Computed values

compound, symmetry, case, functional, remark, result
orthorhombic NaAlF₄(010)/monoclinic ScNbO₄(110) heterointerface, -, -, r2SCAN+rVV10 with HSE06 band edges, -, valence offset (film less substrate) -2.68 eV; conduction offset (film less substrate) 1.48 eV
"antifluorite Ir₂P(110)/cubic CaS(100) stack, lattice match 2", -, -, r2SCAN+rVV10, this method failed a lab check: work of separation, work of separation 1.18 J/m²
Fm-3m NaI(110) on Im-3 IrSb3(110), -, -, r2SCAN+rVV10, -, shortest distance across 2.79 Å
ZrS₂ monolayer supported on Co(0001), -, -, r2SCAN+rVV10, -, unrelaxed work of separation 1.42 J/m²; spacing 2.01 Å; work function of the contact 5.12 eV; change of vacuum level on adding the sheet 0.0802 eV
P63mc BeO(10-10) on P4/n SrBr2(100), -, -, r2SCAN+rVV10, -, work of separation 0.620 J/m²; shortest distance across 2.29 Å; interface dipole -0.945 eV
fcc Cu(111) on fluorite ThO₂(111), -, -, r2SCAN+rVV10 with HSE06 band edges, this method failed a lab check: a barrier's change between two metals on one substrate, electron barrier 2.36 eV; hole barrier 3.67 eV
"hexagonal Si₃N₄(10-10)/TiO₂(100) [P4₂/mnm] stack, lattice match 2", -, -, r2SCAN+rVV10, -, work of separation 1.45 J/m²; shortest distance across 1.68 Å; interface dipole 1.49 eV
hexagonal AuSn(10-10) on orthorhombic SrSnO₃(010), -, -, r2SCAN+rVV10 with HSE06 band edges, this method failed a lab check: a barrier's change between two metals on one substrate, electron barrier 0.612 eV; hole barrier 2.96 eV
trigonal MgBr₂(0001)/rhombohedral Sr₂NI(0001) stack, -, -, r2SCAN+rVV10, -, work of separation 0.123 J/m²; shortest distance across 3.97 Å; interface dipole 0.0638 eV
P42/mnm CoGa3(001) on Fm-3m SrS(100), -, -, r2SCAN+rVV10 with HSE06 band edges, this method failed a lab check: a barrier's change between two metals on one substrate, electron barrier 1.09 eV; hole barrier 2.32 eV
Zr9Te8, Imm2, (001) surface, r²SCAN, -, surface energy 0.7 J/m²
cubic KCl(100)/antiperovskite Na₃OCl(100) stack, -, -, r2SCAN+rVV10, -, work of separation 0.724 J/m²; shortest distance across 2.55 Å; interface dipole -0.681 eV